Computed values

- Al3Au6Eu2 (R-3c): r2SCAN log moment slope with log volume 0.01, hydrostatic bulk modulus 98.0 GPa
- C3H12BN (R3m): r2SCAN+rVV10 energy above hull 211 meV/atom, cohesive energy 3.84 eV/atom, density 0.94 g/cm³